| compound | system | method | remark | energy change on dissociation at 0 K [eV] |
|---|---|---|---|---|
| gas-phase dissociation Fe(chd)(CO)2⁺ → Fe(chd)(CO) + CO⁺ | chd: 1,3-cyclohexadiene | ωB97M-V//ωB97X-D3(BJ) | not checked against measurements; the double hybrid and the other functionals disagree; spin-contaminated | 9.18 |
| gas-phase dissociation MgCl(NHtBu)⁺ → MgCl⁺ + NHtBu | - | ωB97M-V//ωB97X-D3(BJ) | not checked against measurements | 3.13 |
| the gas-phase dissociation WS2⁺ → WS + S⁺ | - | ωB97M-V//ωB97X-D3(BJ) | not checked against measurements; a ground state's spin is unsure | 7.27 |
| gas-phase reaction CoBr⁻ → Co⁻ + Br | - | ωB97M-V//ωB97X-D3(BJ) | not checked against measurements; the double hybrid and the other functionals disagree; a ground state's spin is unsure | 3.94 |
| gas-phase dissociation Et2S2⁺ → CH3CHSSCH2CH3⁺ + H | parent molecule: diethyl disulfide | ωB97M-V//ωB97X-D3(BJ) | not checked against measurements | 2.58 |
| the gas-phase dissociation Ta(tBu)F4⁻ → Ta(tBu)F3 + F⁻ | - | ωB97M-V//ωB97X-D3(BJ) | not checked against measurements | 3.77 |
| the gas-phase dissociation SiMeI3⁺ (rearranged) → SiI3⁺ + CH3 | - | ωB97M-V//ωB97X-D3(BJ) | not checked against measurements | 1.89 |
| gas-phase dissociation Mo(EtCp)(CO)(NO)⁺ → Mo(CO)(NO) + EtCp⁺ | - | ωB97M-V//ωB97X-D3(BJ) | not checked against measurements; the double hybrid and the other functionals disagree; a ground state's spin is unsure | 5.87 |
| gas-phase dissociation Si(nBu)F3⁻ → Si(nBu)F2 + F⁻ | - | ωB97M-V//ωB97X-D3(BJ) | not checked against measurements; the ion is at best metastable; a dipole-bound anion wouldn't show in this basis | 2.80 |
| gas-phase dissociation Si(nPr)Cl2⁻ → SiCl2⁻ + nPr | - | ωB97M-V//ωB97X-D3(BJ) | not checked against measurements | 3.01 |
| bond cleavage in gaseous SnFBr<sub>3</sub>⁻ yielding SnFBr<sub>2</sub>⁻ and a neutral Br atom | - | ωB97M-V//ωB97X-D3(BJ) | not checked against measurements | 1.48 |
| the gas-phase dissociation BH(NHMe)2⁺ → BH(NHMe)⁺ + NHMe | - | ωB97M-V//ωB97X-D3(BJ) | not checked against measurements | 3.53 |
| Cl⁻ + AsFCl dissociation channel of isolated AsFCl<sub>2</sub>⁻ | - | ωB97M-V//ωB97X-D3(BJ) | not checked against measurements | 1.34 |
| the gas-phase dissociation SiEt(NMe2)⁻ → Si(NMe2)⁻ + C2H5 | - | ωB97M-V//ωB97X-D3(BJ) | not checked against measurements; a ground state's spin is unsure; more diffuse functions might bind the anion more; the ion is at best metastable | 2.71 |
| bond cleavage in gaseous LaF<sub>2</sub>⁻ yielding LaF⁻ and a neutral F atom | - | ωB97M-V//ωB97X-D3(BJ) | not checked against measurements; the ion may have a lower form | 6.85 |
| the gas-phase dissociation Nb(NH2)5⁻ → Nb(NH2)4 + NH2⁻ | - | ωB97M-V//ωB97X-D3(BJ) | not checked against measurements | 2.76 |
| F⁻ + SiF(NCO) dissociation channel of isolated SiF<sub>2</sub>(NCO)⁻ | - | ωB97M-V//ωB97X-D3(BJ) | not checked against measurements | 3.82 |
| gas-phase dissociation InH2(OMe)⁺ → InH(OMe)⁺ + H | - | ωB97M-V//ωB97X-D3(BJ) | not checked against measurements | 1.22 |
| gas-phase dissociation AlMe(acac)⁻ → Al(acac)⁻ + CH3 | acac: acetylacetonato | ωB97M-V//ωB97X-D3(BJ) | not checked against measurements; a ground state's spin is unsure | 1.92 |
| gas-phase dissociation TeHPh⁺ → TePh⁺ + H | - | ωB97M-V//ωB97X-D3(BJ) | not checked against measurements | 2.69 |
| gas-phase dissociation Zr(OiPr)4⁺ → Zr(OiPr)3⁺ + OiPr | - | ωB97M-V//ωB97X-D3(BJ) | not checked against measurements | 1.95 |
| gas-phase dissociation InMe2(NEtMe)⁺ → InMe2 + NEtMe⁺ (rearranged) | - | ωB97M-V//ωB97X-D3(BJ) | not checked against measurements | 0.99 |
| the gas-phase dissociation N2O⁻ → NO⁻ + N | parent molecule: nitrous oxide | ωB97M-V//ωB97X-D3(BJ) | not checked against measurements; the ion is at best metastable | 4.71 |
| gas-phase dissociation Ni(CO)3(NCMe)⁺ → Ni(CO)3⁺ + MeCN | NCMe: acetonitrile | ωB97M-V//ωB97X-D3(BJ) | not checked against measurements; far from the other functionals; the double hybrid and the other functionals disagree | 1.61 |